First-principles data

(CH3)3CNH2 on the (0001) surface of ruthenium precovered with 5.9 chlorine atoms per nm², 1.02 nm² surface supercell by RPBE//rev-vdW-DF2 (remark: the same calculation in rev-vdW-DF2 missed its lab check on clean surfaces) => adsorption energy (negative if bound) 0.00 eV, change in adsorption energy from the clean surface (positive if weaker) 0.31 eV
N2H4(ad) on an Ir(211) slab preloaded with 1.6 C5H4Et groups per nm², 1.82 nm² surface supercell by optB88-vdW//rev-vdW-DF2 (remark: the same calculation in rev-vdW-DF2 missed its lab check on clean surfaces) => adsorption energy (negative if bound) -1.59 eV
N2H4(ad) on a Rh(211) slab preloaded with 1.7 C5H4Et groups per nm², 1.78 nm² surface supercell by RPBE//rev-vdW-DF2 (remark: the same calculation in rev-vdW-DF2 missed its lab check on clean surfaces) => adsorption energy (negative if bound) -0.57 eV
CH3OH adsorbed on the (321) face of molybdenum with an existing adlayer of 1.8 acac/nm², 1.67 nm² cell, acac: acetylacetonate by optB88-vdW//rev-vdW-DF2 (remark: the same calculation in rev-vdW-DF2 missed its lab check on clean surfaces; the layer has a lower arrangement that the search missed) => adsorption energy (negative if bound) -1.12 eV